Computed values

- rubidium niobate (RbNbO3) (P4mm): PBE calculated E_g^dir 2.614 eV